First-principles data

At the HSE06 level, AgPSe3F6 [C2/m] shows a theoretical band gap of 2.86 eV. According to r²SCAN, ZnTi5 [P-62m] has a theoretical band gap of 0.00 eV. At the HSE06 level, CuLa5S8 [I-4] shows a theoretical band gap of 2.00 eV. At the HSE06 level, Zn3Ba2F10 [C2/m] shows a theoretical band gap of 7.01 eV. At the HSE06 level, Os2OF8 [C2/m] shows a theoretical band gap of 3.12 eV. According to r²SCAN, AuZrGe [Pnma] has a theoretical band gap of 0.00 eV. According to HSE06, Li2AlB5O10 [P21/c] has a theoretical band gap of 7.47 eV. At the r2SCAN+rVV10 level, Pd3Rb6Br4Cl8 [Amm2] shows a theoretical band gap of 1.56 eV. At the HSE06 level, UTlCl6 [C2/m] shows a theoretical band gap of 3.44 eV. At the HSE06 level, KNpAs2O8 [C2/m] shows a theoretical band gap of 2.96 eV. At the HSE06 level, ZrSmF7 [P2_1] (remark: 4f levels left out) shows a theoretical band gap of 8.45 eV. According to r²SCAN, Gd2YCuAl3Si2 [Amm2] has a theoretical band gap of 0.00 eV. According to r²SCAN, SrPd3Al2 [Cmcm] has a theoretical band gap of 0.00 eV. At the HSE06 level, ULiS2 [R-3m] shows a theoretical band gap of 0.00 eV. At the HSE06 level, HfZnSr2Se5 [Cmc2_1] shows a theoretical band gap of 1.36 eV. At the HSE06 level, Cs2Ge2Se5 [C2/c] shows a theoretical band gap of 2.70 eV.